Simulation summary

Calculations on a La atom occupying an Y lattice site (La_{Y}) (8-fold site) in Mn5Si3-type Y5Si3 (1 in 20) with GGA-PBEsol yield a substitution energy of 0.6 eV.